First-principles data

Crystal, Space group, Case, Method, Result
CaRuO4, No. 2, -, Boltzmann equation in r2SCAN, r2SCAN BTE coherent share of κ_lat at 300 K 12.62 %; mode-averaged phonon linewidth normalized by frequency at 300 K with the r2SCAN meta-GGA 2.9 %
PbCd6O8, No. 225, -, r²SCAN, magnetic moment 0.00 μB/atom
Ba2In7Ge, P4mm, -, linear response in r2SCAN, λep (r2SCAN) 0.53
Ca5Ga6O14, No. 36, -, r²SCAN, V/N 13.6 Å^3/atom
ordered Mg0.4Zn0.6Se, No. 5, "temperature: 300, grain: 20", r²SCAN, phonon thermal conductivity along the c axis at 300 K from r2SCAN Boltzmann transport calculations 12.81 W m⁻¹ K⁻¹
GeSb3S6, No. 146, -, r2SCAN+rVV10, magnetic moment 0.00 μB/atom
Ba3(BO3)As, No. 194, -, HSE, calculated minimum direct band gap 2.47 eV
Ca4MnSe5, No. 82, -, r2SCAN+rVV10, lowest optical phonon frequency at Γ 59 1/cm